Calculated properties

Formula & Space group & Theory & Bulk modulus [GPa] \\
\hline
MgCd4O5 & I4/mmm & r2SCAN+rVV10 & 155 \\